Computed values

compound & system & functional & r(B-C), bond formed, in the product geometry [Å] & interatomic distance of the newly created C-C bond in the reaction product [Å] \\
\hline
otherwise H-covered 4H-SiC(000-1) & reaction B(CH3)3(g) → B(CH3)2* + CH3* (dissociative adsorption) at two neighbouring top atoms (bare C and bare C), 0.98 nm² cell & r2SCAN+rVV10 & 1.58 & 1.54 \\